Computed values

compound; theory; remark; result
CoAl(110) contact on AlGaN2(100) [wurtzite (11-20)]; r2SCAN+rVV10 with HSE06 band edges; this method failed a lab check: a barrier's change between two metals on one substrate; "electron barrier 1.85 eV; hole barrier 2.54 eV"
RuO2(110) contact to monolayer HfS2; r2SCAN+rVV10 with HSE06 band edges; this method failed a lab check: a barrier's change between two contacts, against spectra; "electron barrier 0.636 eV; hole barrier 1.42 eV"
VB(010) contact on CaF2(110), coincidence cell 2; r2SCAN+rVV10 with HSE06 band edges; this method failed a lab check: a barrier's change between two metals on one substrate; "electron barrier 2.11 eV; hole barrier 7.38 eV"
LaMg3(100) contact on Ta3N5(110); r2SCAN+rVV10 with HSE06 band edges; this method failed a lab check: a barrier's change between two metals on one substrate; "electron barrier 0.236 eV; hole barrier 2.00 eV"
Pd2Si deposited on InP(001); r2SCAN with HSE06 band edges; "this method failed a lab check: a barrier's change between two contacts on one III–V crystal; this method failed a lab check: a barrier's change between two nitrides or other such compounds on Si or Ge"; "electron barrier 0.349 eV; hole barrier 0.987 eV"
Fm-3m TaN(100) on P-3m1 Mg3Sb2(0001), fit 2; r2SCAN+rVV10 with HSE06 band edges; this method failed a lab check: a barrier's change between two metals on one substrate; "electron barrier -0.261 eV; hole barrier 0.778 eV"
Hf(10-10) contact to monolayer SnSe2; r2SCAN+rVV10 with HSE06 band edges; "the sheet didn't stay whole; this method failed a lab check: a barrier's change between two contacts, against spectra"; "electron barrier 0.665 eV; hole barrier 0.770 eV"
HfSi2 deposited on Ga2AsSb(001); r2SCAN with HSE06 band edges; "this method failed a lab check: a barrier's change between two contacts on one III–V crystal; this method failed a lab check: a barrier's change between two nitrides or other such compounds on Si or Ge"; "electron barrier 0.0324 eV; hole barrier 0.379 eV"
Ti5Al2C3(0001) contact on hexagonal MoS2(0001); r2SCAN+rVV10 with HSE06 band edges; this method failed a lab check: a barrier's change between two metals on one substrate; "electron barrier 0.520 eV; hole barrier 0.926 eV"
Hf2Si deposited on Ge(001); r2SCAN with HSE06 band edges; -; "electron barrier 0.381 eV; hole barrier 0.272 eV"
Ni(111) contact on In2Si2O7(010); r2SCAN+rVV10 with HSE06 band edges; this method failed a lab check: a barrier's change between two metals on one substrate; "electron barrier 1.42 eV; hole barrier 3.36 eV"
TiN(100) contact on BiO2(11-1); r2SCAN+rVV10 with HSE06 band edges; this method failed a lab check: a barrier's change between two metals on one substrate; "electron barrier 0.515 eV; hole barrier 1.79 eV"
Ti(0001)/Sc2O3(110); r2SCAN+rVV10 with HSE06 band edges; -; electron barrier 1.10 eV
CuPd(110)/PbWO4(101); r2SCAN+rVV10 with HSE06 band edges; -; electron barrier 2.29 eV
K(110)/CeO2(111); r2SCAN+rVV10 with HSE06 band edges; -; electron barrier 0.785 eV
TiSi on CdZnTe2(110); r2SCAN with HSE06 band edges; "this method failed a lab check: a barrier's change between two contacts on one III–V crystal; this method failed a lab check: a barrier's change between two nitrides or other such compounds on Si or Ge"; "electron barrier 0.388 eV; hole barrier 1.09 eV"
TiSe2(0001) contact on CuNbO3(021); r2SCAN+rVV10 with HSE06 band edges; this method failed a lab check: a barrier's change between two metals on one substrate; "electron barrier 1.24 eV; hole barrier 1.00 eV"
Pd(111) on BaO(110) (rock salt structure); r2SCAN+rVV10 with HSE06 band edges; -; electron barrier 1.46 eV
Ag(100) contact on MgF2(100); r2SCAN+rVV10 with HSE06 band edges; this method failed a lab check: a barrier's change between two metals on one substrate; "electron barrier 2.36 eV; hole barrier 7.27 eV"
Pd(100) contact on BaSrTi2O6(100) [perovskite (110)], coincidence cell 3; r2SCAN+rVV10 with HSE06 band edges; this method failed a lab check: a barrier's change between two metals on one substrate; "electron barrier 0.377 eV; hole barrier 2.93 eV"
Cu(111) contact on Rb2P3(111); r2SCAN+rVV10 with HSE06 band edges; this method failed a lab check: a barrier's change between two metals on one substrate; "electron barrier 0.869 eV; hole barrier 0.487 eV"